1. tetragonal Ir3Co4Pt (110) (P4mm), slab thickness = 7.5 Å: HSE06 calculated band gap 0.00 eV
2. tetragonal Zr5MoRh4 (110) (P4/mmm), slab thickness = 4.7 Å: rMS-RPBEl (remark: doubtful) DOS near E_F (about ±0.2 eV) 0.931 states/eV per atom
3. rhombohedral In3Se4 (R-3m), P at the Se position (PSe) (3-fold site), sublattice concentration 1/16: SG4 DOS near E_F (about ±0.4 eV) 0.142 states/eV per atom
4. tetragonal UAsSb (P4/nmm), Y at the U position (YU), sublattice concentration 1/8: PBEsol DOS near E_F (about ±0.4 eV) 1.712 states/eV per atom, spin polarization P close to the Fermi level 11.43 %, total spin magnetic moment of the cell 2.01 μ_B, largest local magnetic moment (spin contribution) 1.587 μ_B
5. RbFeO6I (P312), (11-20) surface, 5.0 Å film: HSE06 electron affinity 4.87 eV
6. orthorhombic Fe2Pd6Cu (010) (Fmmm), slab thickness = 10.9 Å: HSE06 vacuum work function 4.66 eV
7. cubic HfFeRhIn (F-43m), Si at the In position (SiIn), sublattice concentration 1/8: PBEsol substitution energy -0.85 eV
8. trigonal Mo7RuN8 (P3m1): LDA DOS near E_F (about ±0.4 eV) 0.379 states/eV per atom
9. cubic FeCo2Ga (Fm-3m), Sn at the Co position (SnCo), sublattice concentration 1/16: PBEsol substitution energy 2.59 eV
10. Ca2RuZn3 (R-3m), Li substituting for Ca, 1 in 8: SevenNet-0 (machine-learned potential) substitution energy 0.11 eV
11. Mo2CoB2, slab model of the (100) surface, around 11 angstroms thick, outermost cobalt swapped out for rhodium: mBEEF vacuum work function 4.50 eV
12. cubic LiTaIrAl (F-43m), neutral Ir-site vacancy (VIr), 32-atom host supercell: DD-r2SCANH (remark: doubtful) calculated energy gap between occupied and unoccupied states 0.000 eV